Calculated properties

TlCu7Ga8O16 (#1) | r2SCAN | heat of formation: -1.34 eV atom⁻¹